Simulation summary

According to HSE06 hybrid DFT, LiAgSn₂Br₆ [#146] has a calculated minimum direct energy gap of 3.53 eV, a bandgap calculated with spin–orbit coupling (SOC) of 3.24 eV and a calculated smallest same-k valence-to-conduction gap with SOC of 3.24 eV.
According to HSE06 hybrid DFT, K₃Ca₂UTe₆ [#12] has a calculated minimum direct energy gap of 1.62 eV.
According to HSE06 hybrid DFT, RbNbOBr₂Cl₂ [#5] has a calculated minimum direct energy gap of 3.16 eV and a bandgap calculated with spin–orbit coupling (SOC) of 2.95 eV.
At the r2SCAN meta-GGA level, K2Np2O7 [Imma] shows a calculated minimum direct energy gap of 1.49 eV and a bandgap calculated with spin–orbit coupling (SOC) of 1.14 eV.
At the HSE06 hybrid DFT level, Li2TlCuCl4 [Cmcm] shows a calculated minimum direct energy gap of 3.63 eV, a bandgap calculated with spin–orbit coupling (SOC) of 2.76 eV and a calculated smallest same-k valence-to-conduction gap with SOC of 3.39 eV.
According to HSE06 hybrid DFT, Mn₅Sn(PO₄)₆ [#1] has a calculated minimum direct energy gap of 2.31 eV and a bandgap calculated with spin–orbit coupling (SOC) of 1.95 eV.
According to HSE06 hybrid DFT, AgZnCl₃ [#15] has a calculated minimum direct energy gap of 3.81 eV and a bandgap calculated with spin–orbit coupling (SOC) of 3.74 eV.
According to r2SCAN meta-GGA, BaVO₂(SeO₃)F [#61] has a calculated minimum direct energy gap of 3.34 eV.
According to HSE06 hybrid DFT, C12H30N2O7 [R3] has a calculated minimum direct energy gap of 6.65 eV and a bandgap calculated with spin–orbit coupling (SOC) of 6.59 eV.
According to r2SCAN meta-GGA, GaF3 [Pnma] has a calculated minimum direct energy gap of 6.18 eV. In experiments on GaF3 (R-3c), the band gap is 9.8 eV.
At the HSE06 hybrid DFT level, SnBr4 [P21/c] shows a calculated minimum direct energy gap of 3.65 eV, a bandgap calculated with spin–orbit coupling (SOC) of 3.49 eV and a calculated smallest same-k valence-to-conduction gap with SOC of 3.49 eV.
According to HSE06 hybrid DFT, RbNa₂InBr₆ [#146] has a calculated minimum direct energy gap of 4.01 eV, a bandgap calculated with spin–orbit coupling (SOC) of 3.80 eV and a calculated smallest same-k valence-to-conduction gap with SOC of 3.84 eV.
At the HSE06 hybrid DFT level, YAlWO₆ [#163] shows a calculated minimum direct energy gap of 4.67 eV, a bandgap calculated with spin–orbit coupling (SOC) of 4.54 eV and a calculated smallest same-k valence-to-conduction gap with SOC of 4.55 eV.
According to HSE06 hybrid DFT, RbUBr₅ [#15] has a calculated minimum direct energy gap of 3.25 eV.
According to HSE06 hybrid DFT, Pu2BrCl3 [C2/m] has a calculated minimum direct energy gap of 0.71 eV.
According to HSE06 hybrid DFT, GdCu₄Tl [#216] has a calculated minimum direct energy gap of 0.15 eV.
According to HSE06 hybrid DFT, LiUGeO₅ [#15] has a calculated minimum direct energy gap of 3.93 eV.
At the HSE06 hybrid DFT level, SbTeAt [C2/m] shows a calculated minimum direct energy gap of 1.24 eV, a bandgap calculated with spin–orbit coupling (SOC) of 0.43 eV and a calculated smallest same-k valence-to-conduction gap with SOC of 0.43 eV.
According to HSE06 hybrid DFT, Fr3OI [P63/mmc] has a calculated minimum direct energy gap of 2.48 eV, a bandgap calculated with spin–orbit coupling (SOC) of 2.35 eV and a calculated smallest same-k valence-to-conduction gap with SOC of 2.44 eV.
At the HSE06 hybrid DFT level, C₄H₃CuI₂N₂ [#19] shows a calculated minimum direct energy gap of 2.41 eV, a bandgap calculated with spin–orbit coupling (SOC) of 1.96 eV and a calculated smallest same-k valence-to-conduction gap with SOC of 2.35 eV.
According to HSE06 hybrid DFT, K3AsF6 [P21/c] has a calculated minimum direct energy gap of 6.05 eV and a bandgap calculated with spin–orbit coupling (SOC) of 6.02 eV.
At the HSE06 hybrid DFT level, FrRbSnO₃ [#15] shows a calculated minimum direct energy gap of 3.48 eV, a bandgap calculated with spin–orbit coupling (SOC) of 3.38 eV and a calculated smallest same-k valence-to-conduction gap with SOC of 3.42 eV.
At the HSE06 hybrid DFT level, CaRe₂O₈ [#164] shows a calculated minimum direct energy gap of 5.52 eV, a bandgap calculated with spin–orbit coupling (SOC) of 5.45 eV and a calculated smallest same-k valence-to-conduction gap with SOC of 5.51 eV.
At the HSE06 hybrid DFT level, Ti₄SnO₁₀ [#2] shows a calculated minimum direct energy gap of 3.45 eV, a bandgap calculated with spin–orbit coupling (SOC) of 3.45 eV and a calculated smallest same-k valence-to-conduction gap with SOC of 3.45 eV.